Formula; Space group; Case; Functional; Remark; Result
Mo; Im-3m; Bi impurity on the (110) surface, surface: vicinal (5 4 -1) (no reconstruction), step-edge direction: [1-11], terrace width: 11.5 Å, coverage: 1 Bi per 8.1 Å of step; RPBE on rescaled PBEsol geometries; the same calculation in r2SCAN+rVV10 missed its lab check; "step-edge binding energy E_b (most favourable terrace site to most favourable step site, positive for attraction to the step) 0.48 eV; change in step formation energy per unit length when Bi moves from a terrace site to a step site -58 meV/Å; dilute-limit Boltzmann estimate of log10(best step site occupancy/best terrace site occupancy) at 25 °C 8.0; dilute-limit Boltzmann estimate of log10(best step site occupancy/best terrace site occupancy) at 200 °C 5.1; dilute-limit Boltzmann estimate of log10(best step site occupancy/best terrace site occupancy) at 400 °C 3.6"
bare β-Si3N4(10-10); -; etch step CH2F2(g) → CH2F (on 1 N) + F (on 1 Si), with the surface's N-Si parted (CH2F2 breaking its C-F bond), 1.32 nm² cell; HSE06-D3(BJ)//r2SCAN+rVV10; not checked against measurements; "forward barrier from the starting geometry of the path 0.08 eV; transition-state energy relative to the separated reactants -0.77 eV; reverse activation energy 4.06 eV"
Zn2SnO4 (P4122):Zr_Zn 12.5%, 3.1×10²¹ cm⁻³; -; neutral dopants periodically arranged on sites of symmetry 1 with 4-fold oxygen coordination, undoped lattice constants from r2SCAN, SOC omitted; LAK on r2SCAN geometries; "not checked against measurements; the host is distorted throughout the cell; another form is close in energy, and other methods may prefer it"; "calculated VBM-referenced mean energy of the in-gap impurity band (IB) 1.68 eV; calculated lower edge of the impurity band (IB) in the bandgap relative to E_V 1.19 eV; calculated in-gap impurity band top (VBM = 0) 1.89 eV; in-gap impurity band filling 100 %; percentage zirconium character of the dopant-induced band in the gap 6 %; contribution of the atoms neighboring Zr to the in-gap impurity band 8 %"
monoclinic HfO2; -; Al-Cu pair (Al_Hf–Cu_i), charge -1, spin 1/2, about C1 symmetry, nucleus: Hf with 7 O at 2.07 to 2.26 Å and 1 Cu at 2.71 Å, 2.71 Å from the atom with the most spin; DD-PBE0 on HSE06 geometries; "hardly checked against measurements for such a metal; this charge is never the stable one; the orbital term is left out, and may be large; the isotropic part lacks core polarization"; "¹⁷⁷Hf isotropic hyperfine parameter a_iso 2.37 MHz; axial part (A∥ − A_iso)/2 of the ¹⁷⁷Hf hyperfine tensor 4.50 MHz"